DFT results

| Compound | Space group | System | Functional | Remark | Substitution energy [eV] |
|---|---|---|---|---|---|
| tetragonal TiTaSn4 | I4/mcm | Hf on the Ti site (HfTi), 1 out of 4 | HSE | - | 0.08 |
| monoclinic K2CN2 (dipotassium cyanamide) | C2/m | Sr on the K site (SrK), 1 out of 14 | GGA-PBEsol | - | 0.64 |
| tetragonal ScTiCo2 | P4/mmm | Nb on the Sc site (NbSc), 1 out of 8 | r²SCAN | doubtful | 0.62 |
| hexagonal TiCoSi | P-62m | Cd on the Co site (CdCo), 1 out of 9 | DFT-LDA | doubtful: it includes the strain energy of another functional's geometry | 2.30 |